Simulation summary

Formula	Space group	Theory	Remark	Electron band mass [m0]
CdCl6V2	C2/m	rVV10	not the ground state	0.54
Pd2PtZn2O8	C2/m	GGA-PBEsol	-	1.20
HfNi2Si2Ti	R3m	GGA-PBEsol	-	0.74
barium thioaluminate (BaAl2S4)	I422	r²SCAN+D4	-	0.64